r2SCAN+rVV10 gives Pnma SnSe(100) deposited on Fm-3m Mg2Si(110) an ideal work of separation of 0.854 J/m2, a minimum atom–atom distance between film and substrate of 2.67 Å and an interface dipole Δ of -0.157 eV.

r2SCAN+rVV10 predicts that Pm-3m K3OI(100) deposited on I-42d AgAlTe2(110) has an ideal work of separation of 1.16 J/m2, a minimum atom–atom distance between film and substrate of 1.69 Å and an interface dipole Δ of -2.63 eV.

r2SCAN+rVV10 predicts that the interface between Co(0001) and La2SiO5(100) (X1 oxyorthosilicate structure) (remark: this method failed a lab check: a work of adhesion's change between two substrates) has an ideal work of separation of 1.13 J/m2, a work of adhesion Wad (at most 2γ_metal) of 1.13 J/m2 and an equilibrium wetting angle θeq of 124 degrees.

r2SCAN+rVV10 gives I41/amd BaCu2O2(100) on R-3m Ba3V2O8(0001) an ideal work of separation of 0.817 J/m2, a minimum atom–atom distance between film and substrate of 1.82 Å and an interface dipole Δ of 1.37 eV.